| formula | space group | functional | result |
|---|---|---|---|
| MoSi2-type Zr2Pd | I4/mmm | r2SCAN | crystal elongation from the Wulff construction 1; flatness of the equilibrium crystal shape 1.15; Wulff-averaged surface energy 1.705 J m-2; formation energy of a 5-nanometer particle -0.219 eV atom⁻¹; particle sphericity from the Wulff construction 0.94 |
| CoOs3Ti8 | P4/mmm, no. 123 | r2SCAN | crystal elongation from the Wulff construction 1; flatness of the equilibrium crystal shape 1.1; Wulff area fraction of the main facet family 40 %; Wulff-averaged surface energy 2.281 J m-2; formation energy of a 5-nanometer particle -0.176 eV atom⁻¹; particle sphericity from the Wulff construction 0.93 |
| KS6Sc4 | Cmcm, no. 63 | r²SCAN+rVV10 | crystal elongation from the Wulff construction 1.08; flatness of the equilibrium crystal shape 1.053; Wulff area fraction of the main facet family 43 %; Wulff-averaged surface energy 0.69 J m-2; formation energy of a 5-nanometer particle -1.991 eV atom⁻¹; particle sphericity from the Wulff construction 0.88 |
| P4Pr6Si | Cmcm, no. 63 | r²SCAN+rVV10 | crystal elongation from the Wulff construction 1.02; flatness of the equilibrium crystal shape 1.024; Wulff area fraction of the main facet family 37 %; Wulff-averaged surface energy 1.02 J m-2; formation energy of a 5-nanometer particle -1.215 eV atom⁻¹; particle sphericity from the Wulff construction 0.88 |